At the B2GP-PLYP-D3(BJ)//ωB97X-D3(BJ) level, gaseous SiBr(OMe)2 (name: bromodimethoxosilicon) (remark: not checked against measurements) shows a vertical IP of 8.00 eV, an adiabatic IE of 6.55 eV, an EA_v of 1.03 eV, an adiabatic EA of 2.10 eV and a vertical electron detachment energy of the anion of 3.04 eV.

At the r2SCAN+rVV10 level, tricarbonyl(trimethylenemethane)ruthenium adsorbed on a full inhibitor layer of trimethoxy(propyl)silane (bound by Si(nPr)(OMe)3 → SiC5H13O2* + CH2O* + ½ H2; 2.0 per nm²) on clean tungsten (110) surface (1.48 nm² cell) shows a shortest C–H distance between the molecule and an inhibitor (C in the molecule, H in the inhibitor) of 2.58 Å, an elevation of the precursor's Ru above the highest non-hydrogen atom of the undisturbed layer of 0.5 Å and a net charge of the adsorbed molecule by Bader charge analysis of -0.01 e.

At the r2SCAN+rVV10 level, the reaction [C7H18NO2Si]* + Ru(tmm)(CO)3 → [C7H18NO2Si]Ru(tmm)(CO)2* + CO (Ru(tmm)(CO)3 = tricarbonyl(trimethylenemethane)ruthenium) at a full inhibitor layer of (3-aminopropyl)triethoxysilane (bound by APTES + H* → SiC7H18NO2* + C2H6O; 1.4 per nm²), less one molecule per cell, on amorphous SiO2 with 4.1 OH per nm² (1.45 nm² cell) (remark: an unconfirmed saddle; one patch of a glass that a learned potential made; the slab has a lower form) shows a q_Bader of the reacting N atom at the transition state of -1.07 e, a q_Bader of the reacting Ru atom at the transition state of 0.89 e and a q_Bader of the reacting C atom at the transition state of 1.08 e.

According to r2SCAN+rVV10, a free-standing (001) slab of polar orthorhombic (Pca21) HfO2 with 6 cation layers (polar axis c, with 1 H2O taken up on each face and 1 × (H⁺ taken off on the positive face and H⁺ added on the negative face) per 26 Å² cell) (remark: the same calculation in HSE06 missed its lab check; sensitive to the arrangement of H; the k-mesh can miss a band edge) has a bulk-referenced IP on the positive side of the polarization of 6.94 eV and an ionisation energy from the bulk band edge (polarisation's negative face) of 5.70 eV.